{"compound": "ordered HfS0.25Se1.25Te0.5", "space_group": "#156", "system": "neutral hafnium-site vacancy (V_Hf) (site 2 of 4), 36 atoms/cell", "method": "r2SCAN+D3(BJ)", "DOS near E_F (about ±0.4 eV) [states/eV per atom]": 0.115}
{"compound": "ScVO3", "space_group": "Pnma", "system": "neutral O vacancy (site 2 of 2), 40-atom cell", "method": "PBEsol", "calculated HOMO-LUMO gap [eV]": 0.000}
{"compound": "CuInTe2", "space_group": "I-42d", "system": "Ni substituting for Cu, 1 in 10", "method": "HSE06", "calculated largest energy gap near the Fermi level [eV]": 0.978, "calculated HOMO-LUMO gap [eV]": 0.978, "total magnetization of the cell [μ_B]": 1, "maximum spin magnetic moment on a single atom [μ_B]": 0.952, "expt.": "undoped CuInTe2 (chalcopyrite, I-42d): band gap = 0.95 eV (298 K)"}
{"compound": "Cu2 Sn3", "system": "(0001)-cut slab, ~13 Å thick, outermost Sn replaced by In", "method": "HSE06", "work function φ [eV]": 4.00}
{"compound": "H4 La2 Te1", "space_group": "#166", "system": "phosphorus replacing tellurium (P_Te), P doping level: 14.3%", "method": "mBJ", "calculated largest energy gap near the Fermi level [eV]": 1.737, "calculated HOMO-LUMO gap [eV]": 0.000}
{"compound": "Os2 Yb1", "space_group": "#194", "system": "lutetium replacing ytterbium (Lu_Yb), 1 out of 12", "method": "PBEsol", "DOS near E_F (about ±0.4 eV) [states/eV per atom]": 2.780}
{"compound": "ordered Cd0.6Zn0.4Se0.4Te0.6 (100) surface", "space_group": "#44", "system": "8.7 Å thin film", "method": "r2SCAN+rVV10", "EA [eV]": 3.77}
{"compound": "Cr2 V1 (001) surface", "space_group": "#139", "system": "4.3 Å thin film", "method": "LDA", "remark": "doubtful", "net magnetization [Bohr magnetons per atom]": 0.99}
{"compound": "Hf4 N3 Zn1", "space_group": "#194", "system": "carbon replacing nitrogen (C_N) (site 2 of 2), 1 out of 18", "method": "N12", "remark": "doubtful: it includes the strain energy of another functional's geometry", "substitutional energy [eV]": 1.11}
{"compound": "ordered ZrS1.5Se0.5", "space_group": "#12", "method": "HSE06+D3", "cell parameter a [angstrom]": 16.16, "lattice parameter b [angstrom]": 3.694, "c [angstrom]": 12.77, "ρ [g/cm³]": 4.023, "⟨d_NN⟩ [angstrom]": 2.566, "conventional unit cell angle β [degrees]": 129.2}
{"compound": "Ag1 Al3 Ni2", "space_group": "#123", "method": "PBEsol", "DOS near E_F (about ±0.4 eV) [states/eV per atom]": 0.324, "Voigt–Reuss–Hill shear modulus [GPa]": 55.54, "E_Hill [GPa]": 147.7, "single-crystal elastic constant C11 [GPa]": 206.8, "single-crystal elastic constant C12 [GPa]": 110.7, "single-crystal elastic constant C13 [GPa]": 129.5}
{"compound": "NiAs-type scandium monotelluride (11-20) surface", "space_group": "#194", "system": "14.1 Å thin film", "method": "r2SCAN", "⟨d_NN⟩ [angstrom]": 2.895, "slab thickness between the outermost nuclei [angstrom]": 12.88, "minimum distance between any two atoms [angstrom]": 2.813}
{"compound": "Ni1 Pd3 Rh1", "space_group": "#8", "method": "SevenNet-l3i5 (machine-learned potential)", "polycrystalline shear wave velocity [km/s]": 2.250, "Debye temperature from elastic constants [K]": 310.6}
{"compound": "Pt1 Se6 Ta2", "system": "neutral tantalum-site vacancy (V_Ta) in a sheet, vs. pure elements, 27 atoms/cell", "method": "r2SCAN+D3(BJ)-ATM", "remark": "doubtful: it includes the strain energy of another functional's geometry", "formation enthalpy [eV]": 5.43}
{"compound": "Al6 Ba1 Pt4", "space_group": "#187", "system": "neutral aluminum-site vacancy (V_Al) (12-fold site), 33 atoms/cell", "method": "r2SCAN+rVV10+SOC", "DOS near E_F (about ±0.4 eV) [states/eV per atom]": 0.370}
{"compound": "Ca1 In1 Mg1", "space_group": "#157", "system": "neutral magnesium on the calcium site (Mg_Ca), vs. pure elements, 27 atoms/cell", "method": "BEEF-vdW", "remark": "doubtful: it includes the strain energy of another functional's geometry", "formation enthalpy [eV]": 0.80}